LuFeCrO4 in R3m | PBE | total magnetic moment per atom: 1.1 μB/atom
V3Sc4As3 in P6_3mc | PBE | total magnetic moment per atom: 0.0 μB/atom